Mn2NRuZn in #123
functional: hybrid DFT (HSE06)
density of states within about 0.4 eV of the Fermi level: 0.308 states/eV per atom
spin polarisation near the Fermi level: -18.31 %
largest spin moment on one atom: 3.553 μB

HfP2Pd2 in #164, neutral point defect Hf(P), 30-atom cell
functional: LAK
density of states within about 0.4 eV of the Fermi level: 0.449 states/eV per atom

Hf3Se6Te2Ti in #10, neutral point defect Ti(Te), 24-atom cell
functional: rVV10
density of states within about 0.4 eV of the Fermi level: 0.567 states/eV per atom

γ-CMo, point defect Pt(Mo), 1 in 18
functional: r2SCAN+rVV10
density of states within about 0.4 eV of the Fermi level: 0.253 states/eV per atom

C2CrV2 in #36
functional: DFT-PBEsol
density of states within about 0.4 eV of the Fermi level: 0.644 states/eV per atom
energy of mixing from Cr3C2 and V3C2 in the Cmcm structure: 14.45 meV/atom

AgO2Tl in #166, point defect Au(Ag), 6.25% Au
functional: DFT (r2SCAN)
remark: doubtful
density of states within about 0.4 eV of the Fermi level: 0.233 states/eV per atom

Ta3Ti3In2 in I4mm
functional: HISS
density of states within about 0.4 eV of the Fermi level: 0.605 states/eV per atom
energy of mixing from Ti3In and Ta3In in the P4/mmm structure: 106.5 meV/atom

AlSn2Zr5 in #15, neutral point defect Zr(Sn), 32-atom cell
functional: DFT-PBEsol
density of states within about 0.4 eV of the Fermi level: 0.980 states/eV per atom

C2Hf4N3Nb in #12
functional: DFT-PBEsol
density of states within about 0.4 eV of the Fermi level: 0.282 states/eV per atom

BiInMg14 in #123, neutral point defect Vac(Mg) (site 5 of 5), 32-atom cell
functional: DFT (LDA)
density of states within about 0.4 eV of the Fermi level: 0.383 states/eV per atom

Lu4CO3 in Pm-3m
functional: DFT-PBEsol
density of states within about 0.4 eV of the Fermi level: 0.257 states/eV per atom

AuAl in Pnma, Tl substituting for Al, 25% Tl
functional: DFT-PBEsol
density of states within about 0.4 eV of the Fermi level: 0.259 states/eV per atom

D022 TaAl3 in I4/mmm, Zr substituting for Ta, 1 in 9
functional: r2SCAN+SOC
density of states within about 0.4 eV of the Fermi level: 0.186 states/eV per atom

MgRh3Y2 in #164
functional: DFT (r2SCAN)
density of states within about 0.4 eV of the Fermi level: 0.335 states/eV per atom

PdAu2Sn3 in R-3c, Ag substituting for Pd, 1 in 4
functional: DFT-PBEsol
density of states within about 0.4 eV of the Fermi level: 0.358 states/eV per atom

Cu2MgS4Sb in #121, point defect Au(Cu), 1 in 8
functional: OFR2
remark: doubtful: the average over energy may be far from the value at the Fermi level itself, and can even change the other way
density of states within about 0.4 eV of the Fermi level: 0.328 states/eV per atom